DFT results

crystal, symmetry, system, theory, remark, result, experiment
Pb₆Se₅(010), "C2/m, #12", film 6.3 angstroms in thickness, HSE, -, calculated energy gap 0.26 eV, -
Ga₂NAs(112̄0), "R3m, #160", film 5.4 angstroms in thickness, GGA-PBEsol, -, surface energy σ 0.53 J/m², -
WRh₃, "P6₃/mmc, #194", "tungsten-site sodium, substituted fraction x = 1/6", PET-OMat-S (machine-learned potential), -, ΔE_sub 2.12 eV, -
CsKPt₂O₄(010), "Amm2, #38", film 12.7 angstroms in thickness, r²SCAN, -, surface energy σ 0.16 J/m², -
Mg2SiO4, Cmc21, "Y substituting for Mg (4-fold site), 1 in 12", GGA-PBEsol, -, ΔE_sub 1.36 eV, -
sigma-nickel(II) pyrophosphate(010), -, film 14.7 angstroms in thickness, HSE, not the ground state, surface energy σ 0.57 J/m², -
Hg2Zn6S5Se3, P3m1, "Te substituting for S (site 4 of 5), 1 in 15", GGA-PBEsol, -, ΔE_sub 0.93 eV, -
rutile-type calcium chloride(101), -, film 3.5 angstroms in thickness, HSEsol, -, VBM depth below vacuum 7.57 eV, -
Ba₂CdB₂O₆(100), "C2/m, #12", film 8.5 angstroms in thickness, HSE03, -, calculated energy gap 3.83 eV, -
Ti₃Ta₃GeSi₂, "P6̄2m, #189", -, vdW-DF2, -, E_form -0.35 eV per atom, -
CrMn₂Al, "P4/mmm, #123", -, r²SCAN, doubtful, average DOS within approximately ±0.4 eV of the Fermi level 0.650 states/eV per atom; spin polarization P close to the Fermi level -32.10 %; maximum local spin moment 3.729 Bohr magnetons, -
Y₆Co₃Pd₂AuC₃, "C2/m, #12", -, GGA-PBEsol, -, cell volume per atom 17.3 Å^3/atom, -
antiperovskite Co₃PdN, -, "palladium-site copper, substituted fraction x = 1/8", r²SCAN, -, ΔE_sub 0.32 eV, -
gallium phosphide (GaP), -, -, MS1, -, calculated width of the largest electronic gap close to EF 2.001 eV; calculated electronic gap between occupied and empty levels 2.001 eV, "band gap = 2.26 eV (cubic, 300 K)"
PdCuZnAl, -, "(110) film, about 11 Å thick", r²SCAN, -, average DOS within approximately ±0.2 eV of the Fermi level 0.306 states/eV per atom, -
LiFeSi₂O₆, "C2/c, #15", -, HSE, not the ground state, E_form -2.54 eV per atom, -
Fe₂Ni₁₂AlGa, "I4/mmm, #139", -, DFT-LDA, doubtful: it includes the strain energy of another functional's geometry, E_form -0.22 eV per atom, -
La₃CBi, "Pm3̄m, #221", -, SOGGA, -, average DOS within approximately ±0.4 eV of the Fermi level 0.725 states/eV per atom; shear modulus (VRH average) 41.17 GPa; polycrystalline Young's modulus (Hill) 102.5 GPa; C11 137.8 GPa; C12 31.59 GPa; C44 34.70 GPa, -
RbSnSe₂S, "P1̄, #2", -, RS-DDH, -, calculated width of the largest electronic gap close to EF 2.502 eV; calculated electronic gap between occupied and empty levels 2.502 eV, -
AgAsS(001), "Pnma, #62", film 5.9 angstroms in thickness, r²SCAN, -, surface energy σ 0.73 J/m², -
MgHf₅Ir₆, "Immm, #71", -, r²SCAN, -, E_form -0.94 eV per atom, -
YScIr(001), "Pnma, #62", film 4.3 angstroms in thickness, HSEsol, -, average DOS within approximately ±0.2 eV of the Fermi level 0.574 states/eV per atom, -
BaLaZn₂Si₂(112̄0), "P3̄m1, #164", film 8.5 angstroms in thickness, r²SCAN+SOC, -, average DOS within approximately ±0.2 eV of the Fermi level 0.459 states/eV per atom, -
InAlI4, P21/m, "neutral In interstitial, 24-atom cell", r²SCAN+rVV10, -, max. displacement of host atoms 0.830 angstrom, -
famatinite (Cu₃SbS₄), -, "antimony-site ruthenium, substituted fraction x = 1/4", GGA-PBEsol, -, ΔE_sub 0.09 eV, -
Ta₃Cr, "P4/mmm, #123", "neutral tantalum-on-chromium antisite defect, supercell size: 32 atoms, chemical potential limit: Cr-rich", r²SCAN, -, defect formation energy 0.09 eV, -
Mo₂V₂S₇Se, "P3m1, #156", "neutral sulfur monovacancy (site 6 of 7), periodic cell with 36 atoms", r²SCAN+rVV10, -, average DOS within approximately ±0.4 eV of the Fermi level 0.194 states/eV per atom; spin polarization P close to the Fermi level -46.61 %; net spin magnetic moment per cell 5.761 Bohr magnetons; maximum local spin moment 0.949 Bohr magnetons, -
post-perovskite magnesium metagermanate, -, "germanium-site lead, substituted fraction x = 1/6", r²SCAN+rVV10, -, ΔE_sub 3.73 eV, -
1T-hafnium diselenide, "P3̄m1, #164", "two-dimensional (2D) nanosheet, 4 ML", r²SCAN, -, VBM depth below vacuum 5.87 eV, -
V₂CdBr₆, -, "vanadium-site hafnium in a sheet, substituted fraction x = 1/10", vdW-DF-cx, doubtful: it includes the strain energy of another functional's geometry, ΔE_sub 0.07 eV, -
Rb₂Na₃Br₅(010), "C2/m, #12", film 4.5 angstroms in thickness, HSE, -, calculated energy gap 5.21 eV, -
cadmium selenate (CdSeO₄), "Pmn2₁, #31", "(100) slab, film 9.9 angstroms in thickness", GGA-PBEsol, -, VBM depth below vacuum 7.94 eV, -